According to DFT-HSE06, O<sub>8</sub>SnTiZn<sub>4</sub> (No. 26) has a calculated lowest direct bandgap of 3.38 eV and a calculated band-gap energy (incl. SOC) of 3.37 eV.
According to DFT-HSE06, RbCuZrTe3 (Cmc21) has a calculated lowest direct bandgap of 0.71 eV, a crystallographic density D<sub>x</sub> of 5.45 g/cm^3 and a formation energy ΔE<sub>cp</sub> relative to the most competing phases of -39 meV/atom.
At the DFT-HSE06 level, K<sub>2</sub>O<sub>3</sub>Se (No. 147) shows a calculated lowest direct bandgap of 5.97 eV.
At the vdW-DF-cx level, Ge<sub>2</sub>I<sub>2</sub>Te (No. 164) shows a calculated lowest direct bandgap of 1.18 eV.
According to DFT-HSE06, DyO<sub>6</sub>Pb<sub>2</sub>Ta (No. 44) (remark: 4f levels left out) has a calculated lowest direct bandgap of 1.43 eV.
According to DFT-HSE06, AsClSi (No. 31) has a calculated lowest direct bandgap of 2.80 eV.
According to DFT-HSE06, Cs<sub>2</sub>Se<sub>5</sub>Si<sub>2</sub> (No. 15) has a calculated lowest direct bandgap of 3.54 eV.
At the DFT-HSE06 level, AgLuTe<sub>2</sub> (No. 113) shows a calculated lowest direct bandgap of 1.46 eV.